First-principles data

[CCSD(T)//PBE0-D3(BJ)] gas-phase reaction SnMe3(OtBu) → SnMe3(OH) + Me2C=CH2 (remark: not checked against measurements): Δ‡H at 298 K (one step) = 252.3 kJ mol⁻¹
[DFT (LDA)] 8-layer stack of H-MoTe2 in AbA BcB CaC AbA BcB CaC AbA BcB stacking, stacking notation starts at the bottom, capitals mark anions (remark: not checked against measurements): valence band maximum with respect to the top-surface vacuum level = -5.075 eV, CBM vs. vacuum (top surface) = -4.604 eV
[RPBE//rev-vdW-DF2] the reaction SiCl2OH* → SiClOH* + Cl* on Si-terminated tetragonal MoSi2(112) (remark: the saddle has no imaginary mode on a rigid slab): activation barrier relative to the adsorbed reactant = 0.14 eV
[LAK on r2SCAN geometries] amorphous oxide with a metal composition of In:Ga:Zn = 1:4:1, O atom (neighbours Ga at 1.81 Å (which has 4 O), Zn at 1.92 Å (4 O), Zn at 1.98 Å (5 O); 2.43 Å from the defect) at interstitial H (charge 0; as H on metal; nearest metals Zn at 1.7 Å, Zn at 1.8 Å, Ga at 2.9 Å, Ga at 3.0 Å and In at 3.1 Å) (remark: a learned potential made the glass; the structure isn't a minimum in HSE06; this form is never the stable one in HSE06): ¹⁷O isotropic hfcc = -41.1 MHz, smallest-magnitude principal value of the ¹⁷O hyperfine tensor = -20.0 MHz, principal ¹⁷O hyperfine coupling constant of intermediate magnitude = -20.2 MHz, principal value of A(¹⁷O) with the largest magnitude = -83.0 MHz
[HISS] 4H-silicon carbide [P63mc, hexagonal], carbon interstitial, spin magnetic moments of 1 and 2 μB in charge states +1 and 0, respectively (remark: the spin is unsure; such values missed their lab check): emission FWHM at 0 K for electron capture in charge state +1 = 0.49 eV, spectral width of the emission at T = 0 K (h⁺ capture, initial q = 0) = 0.46 eV
[LC-ωPBE-D3(BJ)/SMD//B3LYP-D4] the aqueous cleavage of the Si-F bond of Si(SiH3)3-F (a cluster model of silicon after a halogen's etch) by water, 6 further explicit waters, in pure water, associative path (remark: this method missed its lab check; no saddle was found, so a constrained structure stands in for it): Gibbs free energy of the first transition state (Si-O bond formation) relative to the separated reactants at 25 °C = 26.6 kJ mol⁻¹
[dielectric-dependent r2SCAN hybrid on r2SCAN geometries] cubic silicon [Fd-3m, cubic], interstitial O at the Lomer edge dislocation, Burgers vector 1/2⟨110⟩, line along ⟨110⟩, glide plane (001), core structure: 5/7 ring, one defect per 15.4 Å of line (remark: the same calculation in r2SCAN missed its lab check; the crystal between the cell's cores is strongly sheared): binding energy to the dislocation in charge state 0 (positive = attractive) = 1.53 eV
[r2SCAN+rVV10 on rescaled rev-vdW-DF2 geometries] single C-for-Ti substitution 4.2 Å deep in the Si-terminated C49-TiSi2(021) slab, axes a < c < b, C relaxes off the site (remark: the same calculation in rev-vdW-DF2 missed its lab check on pure metals; the real surface would probably be partly covered by its own adatoms): substitution energy of C for Ti (C referenced to gas-phase CH4 minus 2 H2, Ti to solid Ti) = 5.75 eV, segregation energy relative to the equivalent site 4.5 Å below the surface (negative if this site is favored) = -0.17 eV
[ωB97X-D3(BJ)] gaseous H2SO4⁻, doublet, in loosely held pieces, anion of: sulfuric acid: vibrational zero-point energy = 0.984 eV, lowest harmonic wavenumber ν̃_min = 36 1/cm, ω_max (harmonic) = 3786 1/cm
[r2SCAN+rVV10] (101) surface of α-cristobalite SiO2 with 4.9 NH2 groups per nm², band of the antisymmetric N-H stretch of NH2 bonded to Hf and Si (one mode per cell) at the reacting site after the step N-H* + HfCl4 → N-HfCl3* + HCl, cell area 1.6 nm² (remark: such values missed their lab check in r2SCAN+rVV10; one of several forms of this termination; the product may have lower forms): ν̃_harm = 3478 1/cm, 0→1 transition wavenumber (Morse oscillator estimate) = 3322 1/cm, harmonic frequency with H replaced by D = 2553 1/cm
[HSE06-D3(BJ)//r2SCAN+rVV10] (2×1) phase of H-covered Si(001), reaction AsH3(g) + H* → AsH2* + H2(g) (exchange with a surface group; the two bonds swap partners) at a surface Ge atom next to Ge, 2.36 nm² surface cell (remark: not checked against measurements): ΔE_ads before reaction (negative if bound) = -0.30 eV, reaction energy from separated reactants to separated products = -0.60 eV, E_rxn with the gaseous product still adsorbed, relative to the separated reactants = -0.65 eV, desorption energy of the gaseous product = 0.05 eV
[B2GP-PLYP-D3(BJ)//ωB97X-D3(BJ)] gas-phase EI fragmentation AlCl2Br + e⁻ → [AlCl2]⁺ + Br + 2e⁻ (remark: not checked against measurements): thermodynamic energy threshold E_thr at 0 K = 12.01 eV
[ωB97X-D3(BJ)] gas-phase ligand exchange Al(CH3CH(CH3)O)(CH3)2 + SiH3N(CH3)2 → Al(CH3CH(CH3)O)(N(CH3)2)(CH3) + SiH3CH3: molar activation entropy from infinitely separated reactants along the singlet reaction path at 1 bar and 298 K = -237.3 J/(mol K), ΔZPVE from the separated reactants to the singlet TS = 11.8 kJ mol⁻¹
[LAK on r2SCAN geometries] amorphous oxide with a metal composition of In:Ga:Zn = 3:1:2, O atom (bonded to 2 In and 2 Zn; 3.14 Å from the defect) at interstitial H (charge -1; as a hydroxyl; nearest metals Ga at 2.4 Å, In at 2.6 Å, Zn at 2.7 Å, In at 2.7 Å and In at 2.9 Å) (remark: such values missed their lab check; a learned potential made the glass; metals trap two of the electrons, and in HSE06 such forms are almost never as stable as charge +1; includes a lasting rearrangement of the glass): ¹⁷O NMR quadrupolar coupling parameter C_Q = 1.17 MHz
[PBE0-D3(BJ)//ωB97X-D3(BJ)] the gas-phase dissociative ionization e⁻ + SbHMe2 → SbHMe⁺ + CH3 + 2 e⁻ (remark: not checked against measurements): thermodynamic energy threshold E_thr at 0 K = 10.47 eV
[a mean-field microkinetic model on rev-vdW-DF2 (worse than guessing on published processes)] thermal ALD of PtSi on Si-terminated PtSi(011) (axes b < a < c) from Pt(MeCp)(CH3)3, then Si2Cl6, then H2, doses: 10 Pa for 2 s then 100 Pa for 10 s then 100 Pa for 10 s, with 5 s purges (remark: this model missed its lab check; growth from the precursor alone may be false; the model has no sink for the precursor's carbon, so any that stays limits growth; saturation is unsure, as dense layers rebuild the surface; self-limited growth, off the film's composition, with solid C favoured; not yet steady): net Pt GPC at 400 °C = 0.47 atoms/nm², net Si GPC at 400 °C = 0.088 atoms/nm²